First-principles data

r²SCAN with spin–orbit coupling run on Ta2Fe21B6 (space group Fm-3m) finished: Ta orbital moment for magnetization along the a axis = -0.047 μB